Computed values

r²SCAN+rVV10 and HSE06 gives MnC12N4H8Se2Cl2 (P-1, no. 2) a highest polar LO phonon frequency of 3210 cm-1. r2SCAN gives ScHfTaO6 (P42nm) a highest polar LO phonon frequency of 812 cm-1. r²SCAN and r²SCAN+rVV10 predicts that MoW2Te2Se4 (P3m1, no. 156) has a highest polar LO phonon frequency of 303 cm-1. r²SCAN+U and HSE06 gives MgFeVP4O14 (P1, no. 1) a highest polar LO phonon frequency of 1286 cm-1. r2SCAN predicts that Na2PtH6 (Fm-3m) has a highest polar LO phonon frequency of 1886 cm-1. r²SCAN+rVV10 and PBEsol+U gives Zn4MnTe5 (I-4) a highest polar LO phonon frequency of 210 cm-1. r²SCAN and r²SCAN+rVV10 predicts that AlGa2Te3 (C2/m, no. 12) has a highest polar LO phonon frequency of 373 cm-1. r²SCAN+U+rVV10 and HSE06 predicts that cesium tetrachlorocobaltate(II) (Cs2CoCl4) (Pnma, no. 62) has a highest polar LO phonon frequency of 338 cm-1. r²SCAN+U and HSE06 predicts that SnNiLa2O6 (P2_1/c, no. 14) has a highest polar LO phonon frequency of 642 cm-1. r²SCAN and HSE06 gives potassium hexafluoroosmate(V) (KOsF6) (R-3, no. 148) a highest polar LO phonon frequency of 681 cm-1. r2SCAN predicts that scandium dihydrogen phosphate (Sc(H2PO4)3) (R3c, no. 161) has a highest polar LO phonon frequency of 3508 cm-1. r2SCAN predicts that Cu3TaTeSe3 (R3m) has a highest polar LO phonon frequency of 282 cm-1. r²SCAN and HSE06 gives Sr3EuRhO6 (R-3c) a highest polar LO phonon frequency of 593 cm-1. r²SCAN and r²SCAN+rVV10 gives BaSrCa2S4 (Imma) a highest polar LO phonon frequency of 318 cm-1. r²SCAN and r²SCAN+rVV10 gives Sn2Zn2Sb3P (C2, no. 5) a highest polar LO phonon frequency of 328 cm-1. r2SCAN gives Ba2H3I (P-3m1) a highest polar LO phonon frequency of 949 cm-1. r2SCAN gives SrCaO4 (C2/m, no. 12) a highest polar LO phonon frequency of 460 cm-1. r2SCAN gives lanthanum gallate (LaGaO3) (Imma, no. 74) a highest polar LO phonon frequency of 669 cm-1. r²SCAN and r²SCAN+rVV10 predicts that AuRbTe (Pmma, no. 51) has a highest polar LO phonon frequency of 207 cm-1. r²SCAN+U and HSE06 predicts that MoZr2O6 (P-1, no. 2) has a highest polar LO phonon frequency of 781 cm-1. r2SCAN gives ZnSnP2O7 (P-1) a highest polar LO phonon frequency of 1229 cm-1. r2SCAN gives CaAlB3O7 (Cmme) a highest polar LO phonon frequency of 1400 cm-1. r²SCAN+U and HSE06 predicts that SnFeZnF6 (C2, no. 5) has a highest polar LO phonon frequency of 499 cm-1. r²SCAN and r²SCAN+rVV10 gives CaY2Se4 (Imma) a highest polar LO phonon frequency of 264 cm-1.